* SiSn [Pm-3m]: PET-MAD-S 1.6 (machine-learned potential) energy relative to the P-3m1 phase 479.4 meV atom⁻¹